When an ordered monolayer of the thiol C8H18S (R-SH → RS* + ½ H2, R = octyl) on bare (100)-oriented TiN surface is calculated with BEEF-vdW on rev-vdW-DF2 geometries (remark: this kind of calculation missed its lab check), the packing density with the lowest energy per molecule (out of 3.2, 3.74 and 4.48) is 3.20 molecules/nm². When an ordered monolayer of the amine C6H7N (R-NH2 → RNH2*, R = phenyl) on bare (110)-oriented NiAl surface is calculated with BEEF-vdW on rev-vdW-DF2 geometries (remark: this kind of calculation missed its lab check), the packing density with the lowest energy per molecule (out of 3.46 and 4.33) is 3.46 molecules/nm².